DFT results

Y₃Ta₃OsIr₄PtSb₆ [Pmm2] was studied in r2SCAN, where its magnetization M equals 0.00 μB per atom.
Within HSE06, ZrTi3O8 [P2] is found to have a magnetization M of 0.00 μB per atom.
Within HSE06, Si₃F₁₀ [P-1] is found to have a magnetization M of 0.00 μB per atom.
ordered Cs₁.₅K₀.₅ReN₃ [Cmc2₁] was studied in r2SCAN, where its magnetization M equals 0.00 μB per atom.
Within HSE06, ordered SnAs₀.₅P₀.₅ [R3m] is found to have a magnetization M of 0.00 μB per atom.
Within r2SCAN+rVV10, strontium disilicide [P-3m1] is found to have a magnetization M of 0.00 μB per atom.
HfTa₂Nb₅ [R3m] was studied in r2SCAN, where its magnetization M equals 0.00 μB per atom.
Al₂GeO₅ [Imm2] was studied in r2SCAN, where its magnetization M equals 0.00 μB per atom.
MnPd₇ [P-6m2] was studied in r2SCAN, where its magnetization M equals 0.81 μB per atom.
Within r2SCAN+rVV10, KPo4Te3 [Pm-3m] is found to have a magnetization M of 0.00 μB per atom.
Within r2SCAN, GaAlO₃ [Pna2₁] is found to have a magnetization M of 0.00 μB per atom.
RbRhS₂ [R-3m] was studied in r2SCAN+rVV10, where its magnetization M equals 0.00 μB per atom.